| compound | case | theory | remark | fluorine partial atomic charge (IAO scheme, ground state) [e] |
|---|---|---|---|---|
| Si4O5N2/Si(001) stack | added F atom (bonded to 1 Si at 1.58 Å; 2.9 Å into the amorphous Si4O5N2 from the interface) at a Si dangling bond (backed by two N and one O) with added F (charge 0; 2.4 Å into the amorphous Si4O5N2 from the interface) in a stack | DFT-HSE06 | one small model of the interface | -0.53 |
| nitrided SiO2/Si(001) | added F atom (bonded to 1 Si at 1.64 Å; 1.5 Å into the Si from the interface) at a regular Si-Si bond with added 2 F (charge 0; 1.3 Å into the Si from the interface) in a stack | DFT-HSE06 | one small model of the interface | -0.55 |